cyclo[C(CHCH)CHCHCHCHCH](ads) + O(ads) → cyclo[C(CHC)CHCHCHCHCH](ads) + OH(ads) on Ru(0001); RPBE//rev-vdW-DF2; activation barrier from the separately adsorbed reactants: 1.48 eV
conversion of adsorbed NH3 and adsorbed fluorine into adsorbed NH2 and adsorbed HF on N/Ti-terminated TiN(100); optB88-vdW//rev-vdW-DF2 (remark: the same calculation in rev-vdW-DF2 missed its lab check; freeing the products takes more than this barrier; a lower minimum lies just before the saddle; a reactant or product has no intact minimum); activation barrier from the separately adsorbed reactants: 1.83 eV
reaction of adsorbed MoNCl3 with adsorbed H to produce adsorbed MoNCl2 and HCl on the Mo/N-terminated (001) surface of β-Mo2N; RPBE//rev-vdW-DF2 (remark: the program warned about an electronic state; only an estimate, as no saddle converged); activation barrier from the separately adsorbed reactants: 2.05 eV
*MoO(OH)I2 + *H → *MoOI2 + *H2O on Mo(110); RPBE//rev-vdW-DF2 (remark: only an estimate, as no saddle converged; further bonds break past the saddle); activation barrier from the separately adsorbed reactants: 1.15 eV
*CH2C(O)O + *O → *CHC(O)O + *OH on Rh(111); r2SCAN+rVV10//rev-vdW-DF2 (remark: the same calculation in rev-vdW-DF2 missed its lab check; the slab's lower magnetic state isn't used); activation barrier from the separately adsorbed reactants: 1.83 eV
*CH2CHCH2 + *O → *CH2CCH2 + *OH on Ir(211); RPBE//rev-vdW-DF2 (remark: a much lower path may exist); activation barrier from the separately adsorbed reactants: 2.63 eV
*NH2 + *O → *NH + *OH on Cu(111); rev-vdW-DF2 (remark: this method missed its lab check); activation barrier from the separately adsorbed reactants: 0.73 eV
adsorbate reaction SiF* + H* ⟶ HF* + Si* on the (110) surface of tungsten; rev-vdW-DF2 (remark: this method missed its lab check; a lower path, on which other bonds change too, may exist); activation barrier from the separately adsorbed reactants: 2.57 eV
*CH3 + *O → *CH2 + *OH on Ni(111); optB88-vdW//rev-vdW-DF2 (remark: the same calculation in rev-vdW-DF2 missed its lab check); activation barrier from the separately adsorbed reactants: 1.35 eV
the reaction Al(CH3CH(CH2)CH3)2* + TiCpCl3* → Al(CH3CH(CH2)CH3)2Cl* + TiCpCl2* on Al-terminated Al3Ti(110); RPBE//rev-vdW-DF2 (remark: the program warned about an electronic state; a lower minimum lies just before the saddle); activation barrier from the separately adsorbed reactants: 0.53 eV
surface reaction H2O_ads + Cl_ads → HCl_ads + OH_ads on Al-terminated θ-CuAl2(001); optB88-vdW//rev-vdW-DF2 (remark: the same calculation in rev-vdW-DF2 missed its lab check; a lower minimum lies just before the saddle); activation barrier from the separately adsorbed reactants: 0.60 eV
conversion of adsorbed HfCl4 and adsorbed hydrogen into adsorbed HfCl3 and adsorbed HCl on Hf/N-terminated HfN(100); optB88-vdW//rev-vdW-DF2 (remark: the same calculation in rev-vdW-DF2 missed its lab check; the program warned about an electronic state; freeing the products takes more than this barrier; probably too high; only an estimate, as no saddle converged; a reactant or product has no intact minimum); activation barrier from the separately adsorbed reactants: 3.00 eV
step in which adsorbed Al(CH3)2 and adsorbed IrCl(CO)3 react to give adsorbed Al(CH3)2Cl and adsorbed Ir(CO)3 on Al/Ir-terminated IrAl(110); rev-vdW-DF2 (remark: this method missed its lab check); activation barrier from the separately adsorbed reactants: 0.39 eV
conversion of adsorbed NH3 and adsorbed oxygen into adsorbed NH2 and adsorbed OH on Co/Si-terminated CoSi2(110); RPBE//rev-vdW-DF2 (remark: the saddle has no imaginary mode on a rigid slab); activation barrier from the separately adsorbed reactants: 0.96 eV
*CH3 + *O → *CH2 + *OH on Co(0001); rev-vdW-DF2 (remark: this method missed its lab check); activation barrier from the separately adsorbed reactants: 1.27 eV
the reaction ScCl3* + Al* → ScCl2* + AlCl* on Al/Sc-terminated Al3Sc(111); RPBE//rev-vdW-DF2; activation barrier from the separately adsorbed reactants: 0.73 eV
the reaction Al(C2H5)2* + NiCl2* → Al(C2H5)2Cl* + NiCl* on Al/Ni-terminated NiAl(110); rev-vdW-DF2 (remark: this method missed its lab check; the saddle is only one stage's, and another may be higher; DFT didn't follow the whole path); activation barrier from the separately adsorbed reactants: 0.26 eV
reaction MoCl4* + SiH3* → MoCl3* + SiH3Cl* on the Si-terminated tetragonal MoSi2(112) surface; r2SCAN+rVV10//rev-vdW-DF2 (remark: the same calculation in rev-vdW-DF2 missed its lab check; further bonds break past the saddle); activation barrier from the separately adsorbed reactants: 0.68 eV